| formula | space group | case | functional | remark | result |
|---|---|---|---|---|---|
| AlN(10-10), with one OH on each top Al and one H on each top N, after adsorbing 8.6 HF per nm² | - | reaction HF(g) → HF(surface, split or whole), cell area 0.93 nm² | r2SCAN+rVV10 | not checked against measurements; a rebuilt layer, which a real surface needn't reach; the starting surface has a lower form | mean energy of reaction for building up this coverage from zero -2.08 eV; mean energy of reaction for raising the coverage from 6.5 per nm² to this value -1.84 eV |
| H-covered In0.5Ga0.5P(001)-2×2 | - | band of the P-P stretch of PH2 bonded to P (mixed with the motion of the slab's own bonds; one mode per cell) at the reacting site after the step PH3(g) + H* → PH2* + H2(g) (at a surface P atom; with one H on each dimer), simulation cell of 1.3 nm² | rev-vdW-DF2 | the product may have lower forms | avg. bond length (stretching bonds) 2.206 Å |
| bare W(110) | - | tricarbonyl(cycloheptatriene)molybdenum adsorbed, 1.13 nm² cell | r2SCAN+rVV10 | the adsorbed molecule has a nearly broken bond | change in the cell's dipole moment on adsorption (positive if its positive end points outward) 0.55 e Å; ΔΦ -0.88 eV; vibrational zero-point term in the adsorption energy -0.18 eV; ΔS_ads (harmonic, 250 °C, 1 bar) -259 J/(mol K) |
| gas-phase ion-pair formation e⁻ + AlH(OMe) → AlH⁺ + OCH3⁻ + e⁻ | - | - | CCSD(T)//ωB97X-D3(BJ) | not checked against measurements | thermochemical onset at 0 K 10.19 eV |
| amorphous ZrO2 | - | one He atom, at one cell's lowest site, centred 2.34 Å from the nearest atom of the undisturbed glass, closest contact He to O 2.43 Å | rev-vdW-DF2 on r2SCAN+rVV10 geometries | not checked against measurements; a learned potential made the glass | gas insertion energy E_ins (w.r.t. the free gas, negative for binding) 0.23 eV |
| niobium triiodide | P63/mcm | - | rev-vdW-DF2 | not checked against measurements; has imaginary modes; open d shells are described poorly without a U | harmonic formation enthalpy at 298 K relative to solid Nb and gaseous I2 at 1 bar -0.724 eV per atom |
| β-Si3N4(0001) covered with NH2 (6.0 nm⁻²) and NH (6.0 nm⁻²) | - | band of the antisymmetric C-H stretch of CH3 bonded to N (the highest in wavenumber of 3 such; one mode per cell) at the reacting site after the step N-H* + HfCp(NMe2)3 → N-Hf(C5H5)(NMe2)2* + HNMe2, simulation cell of 1.5 nm² | rev-vdW-DF2 | not checked against measurements; the product may have lower forms | absolute IR intensity A per cell (E-field perpendicular to the surface) 0.3 km/mol |
| gas-phase dissociation ZnEt(NHMe) → ZnEt + NHMe | - | - | B2GP-PLYP-D3(BJ)//ωB97X-D3(BJ) | not checked against measurements | D_0 3.17 eV |
| gas-phase dissociative electron attachment e⁻ + PGMEA → CH3OCH2CHCH3⁻ (as loosely held pieces) + OAc | - | parent molecule: 1-methoxy-2-propyl acetate | B2GP-PLYP-D3(BJ)//ωB97X-D3(BJ) | not checked against measurements | thermochemical onset at 0 K 2.61 eV |
| amorphous In-Ga-Zn oxide (In:Ga:Zn = 1:3:2) | - | O atom (bonded to 1 In and 2 Ga; 3.78 Å from the defect) at an O vacancy holding two H (charge +2; as one H on metal and a hydroxyl; the missing O was bonded to 2 In and 1 Ga; nearest metals Ga at 1.9 Å, In at 2.1 Å, In at 2.2 Å, Ga at 3.2 Å and Ga at 3.2 Å) | LAK on r2SCAN geometries | such values missed their lab check; a learned potential made the glass | C_Q (e²qQ/h) of ¹⁷O 4.71 MHz |
| low-density a-InGaZnO4 (ρ = 5.24 g/cm³) | - | O atom (bonded to 3 Ga; 3.75 Å from the defect) at interstitial H (charge -1; as a hydroxyl; nearest metals Zn at 2.4 Å, In at 2.6 Å, In at 3.0 Å, Ga at 3.2 Å and Ga at 3.2 Å) | r2SCAN | not checked against measurements; a learned potential made the glass; metals trap two of the electrons, and in HSE06 such forms are almost never as stable as charge +1; includes a lasting rearrangement of the glass; without the cell's charged background, about 0.2 eV higher per unit of positive charge; with the core hole its sign may differ | initial-state chemical shift of the O 1s binding energy from its mean in the defect-free film 0.69 eV; initial-state O 1s core-level shift (CLS) from the same atom's binding energy in the pristine structure 0.04 eV |
| Nb on W's site beside a vacancy of Se in free-standing monolayer 2H-WSe2 | - | - | HSE06 | not checked against measurements | E_b (positive = bound) for neutral pair from neutral constituents 0.11 eV |